Calculated properties

PET-OMat-S (machine-learned potential) predicts that ScPdCu₄ (#216) has an isotropic shear modulus μ (Hill approximation) of 42.54 GPa, a Hill-averaged Young's modulus of 114.8 GPa, a single-crystal elastic constant C11 of 181.5 GPa, a single-crystal elastic constant C12 of 99.96 GPa, a single-crystal elastic constant C44 of 43.78 GPa and a highest zone-center phonon frequency of the computed cell of 326.6 1/cm.